Simulation summary

formula	space group	system	method	elastic strain energy [meV per atom]	avg. in-plane stress (+ = tension) [GPa]
ordered NiSi0.25Ge0.75	Pm	+1% (001) biaxial strain	PET-OMAD-S (machine-learned potential)	1.782	2.170